Crystal, Symmetry, Case, Functional, Average nearest-neighbor distance ⟨d_NN⟩ [Å], Smallest first-neighbour distance of oxygen [Å], d_max from O to its first coordination shell [Å]
CoNiO₃, R3̄, "(0001) biaxial strain, ε_∥ = -4.5%, ε_⊥ = 0", DFT-PBEsol, 1.810, 1.802, 1.929